formula; space group; case; method; remark; result
gas-phase reaction NH3 + cyclo[OSiH2OSiH2OSiH2OSiH2] → NH2SiH2OSiH2OSiH2OSiH2OH; -; "second reactant: a molecular model of a siloxane ring of four Si; surface modeled: silica"; transition-state theory with Eckart tunneling on r2SCAN-D4//ωB97X-D3(BJ); not checked against measurements; "log10 k at 100 °C (high-pressure limit, k in cm³ molecule⁻¹ s⁻¹) -30.2; log10 k at 200 °C (high-pressure limit, k in cm³ molecule⁻¹ s⁻¹) -26.7; log10 k at 300 °C (high-pressure limit, k in cm³ molecule⁻¹ s⁻¹) -24.3; log10 k at 400 °C (high-pressure limit, k in cm³ molecule⁻¹ s⁻¹) -22.6"
monoclinic HfO2; No. 14; Hf-site Al, charge -1, atom: O with 1 Al at 2.07 Å and 3 Hf at 2.13 to 2.27 Å, 2.1 Å from the defect; HSE06 ΔSCF on r2SCAN geometries; such values missed their lab check; "O 1s binding energy shift with respect to the corresponding site in the pristine bulk -0.52 eV; O 1s XPS chemical shift vs. the mean of all oxygen sites in the defect-free crystal -0.26 eV"
Al3YN4; No. 8; Y-site Ge, ordered alloy; HSE; this method missed its lab check; "highest stable charge state 1 e; lowest value of q among the stable charge states 0.00 e"
alpha-cristobalite SiO2 (101) surface, single silanol coverage 4.9 /nm²; -; "reaction O-SiMe3* + AlMe3 → O-AlMe2* + SiMe4 (inhibitor's displacement; following O-H* + SiMe3(NMe2) → O-SiMe3* + HNMe2; the grafted Si is bonded to one O of the surface), periodic surface cell, 1.63 nm²"; ωB97M-V//r2SCAN+rVV10; not checked against measurements; "adsorption energy before reaction, E(adsorbed) − E(separated) -1.18 eV; reaction energy after desorption of the gaseous product, relative to the separated reactants -0.90 eV; reaction energy from separated reactants to separated products, best site found -1.07 eV; reaction energy ΔE, separated reactants → adsorbed products (before desorption) -1.35 eV; E_des of the gaseous product 0.45 eV"
gas-phase dissociative ionization e⁻ + Sn(OMe) → Sn⁺ + OCH3 + 2 e⁻; -; -; B2GP-PLYP-D3(BJ)//ωB97X-D3(BJ); not checked against measurements; thermochemical threshold at 0 K 10.26 eV
Ti adatom on Al/Ti-terminated L10 TiAl(101); -; unreconstructed surface; GGA-PBEsol; "the same calculation in r2SCAN missed its lab check on pure metals' adatoms; uses lower magnetic states in which it wasn't relaxed"; "migration barrier along [010] 0.33 eV; diffusion activation energy Q = E_f + Em along [010], stoichiometric crystal at 300 °C 1.55 eV; Em (⊥ [010]) 0.73 eV; total activation energy of diffusion (E_form + E_mig), direction perpendicular to [010], stoichiometric crystal at 300 °C 1.95 eV"
Cu50Si50 as a non-crystalline solid; -; rapidly cooled from the melt, vibrations excluded; LDA + Kubo-Greenwood on PBEsol geometries; "the same calculation in r2SCAN missed its lab check on glasses; a learned potential made the glass"; residual electrical resistivity ρ_res 126 μΩ cm
amorphous mixed oxide of indium, gallium and zinc in the atomic proportions 2:1:1; -; "In atom (bonded to 5 O; to 6 O without the defect; 2.19 Å from the defect) at an O vacancy (charge 0; the missing O was bonded to 3 In and 1 Zn; nearest metals Zn at 1.8 Å, In at 1.9 Å, In at 2.1 Å, In at 2.2 Å and In at 3.6 Å)"; r²SCAN; "such values missed their lab check, which had only other elements; a learned potential made the glass; includes a lasting rearrangement of the glass"; "quadrupole coupling constant C_Q of ¹¹⁵In 159 MHz; EFG asymmetry parameter η 0.62"
gas-phase dissociation HNsBu2 → CH3CH2CHNHCH(CH3)CH2CH3 + CH3; -; parent molecule: di-sec-butylamine; PBE0-D3(BJ)//ωB97X-D3(BJ); not checked against measurements; bond dissociation energy at 0 K 3.26 eV
Mo; Im-3m; under a constant hydrostatic tension of 2 GPa, in tension along [100], other stresses relaxed, stress and strain counted from the hydrostatic state; r²SCAN; -; "shortest interatomic distance d(Mo–Mo) at the highest stress for pairs that were neighbours before straining 2.8 Å; longest Mo–Mo bond length at peak stress (bonds as defined in the unstrained crystal) 3.55 Å"
HfPtAl; P-62c; r2SCAN structure; r2SCAN with spin–orbit coupling + Boltzmann transport with a constant mean free path; "the same calculation in r2SCAN missed its lab check; so anisotropic that a polycrystal's value can lie far from the mean"; "apparent charge-carrier density from the modulus of the mean Hall constant at 295 K 0.742 ×10²² cm⁻³; Hall mobility per nm of mean free path at 295 K 2.23 cm² V⁻¹ s⁻¹"
NH* → H* + N* on Al-terminated Al3Ti(110); -; -; RPBE//rev-vdW-DF2; -; barrier height from the adsorbed reactant to the transition state 1.39 eV
clean α-Al2O3(0001) slab; -; "surface O atom (bonded to 5 Al; 2.2 Å below the adsorbate-free surface's top heavy atom; one of 2 alike) beside reacted AlMe3 (split into CH3Al (on O) and 2 × CH3 (on Al)), adsorbed at a surface density of 0.73 × 10¹⁴ per cm²"; r2SCAN ΔSCF on r2SCAN+rVV10 geometries; "its lab check passed, but had no case like this; other products may be lower"; "O 1s binding energy (referenced to the vacuum level of the adsorbate-free surface, calibrated to one measured line) 535.73 eV; ΔBE(O 1s) vs. the substrate peak 0.39 eV; initial-state contribution to the O 1s core-level shift relative to the substrate peak 0.43 eV; final-state term of ΔEB(O 1s) relative to the substrate peak -0.04 eV"
gaseous Y(diglyme)(hfac)3; -; from the crystal with space group Pna21, 4 formula units per primitive cell, hypothetical packing copied from the Tb analogue; rev-vdW-DF2; -; "total dipole moment 8.33 D; mean distance between bonded yttrium and oxygen atoms 2.411 Å"
gaseous W(C6H6)2⁺; -; doublet, cation of: bis(benzene)tungsten; ωB97X-D3(BJ); -; "W–C interatomic distance (central atom to ligand) 2.273 Å; C6H6-W-C6H6 angle 180 degrees"
product complex of the gas-phase protolysis Mo(N(CH3)2)4 + HCl → Mo(N(CH3)2)3Cl + HN(CH3)2; -; S = 0; PW6B95-D3(BJ)//ωB97X-D3(BJ); not checked against measurements; H − H(separated reactants) at 298 K -118.2 kJ mol⁻¹